Calculations on substitutional S complexed with the C interstitial in diamond cubic Si in Fd3̄m (charge +1, spin 1/2, about Cs symmetry, nucleus: Si with 1 S at 2.26 Å and 3 Si at 2.32 to 2.38 Å, 3.25 Å from the atom with the most spin, mean of 2 alike) with DD-PBE0 on HSE06 geometries (remark: the isotropic part lacks core polarization) yield a ²⁹Si a_iso of -22.9 MHz and an anisotropic ²⁹Si hyperfine constant b (A∥ = a + 2b) of -4.02 MHz.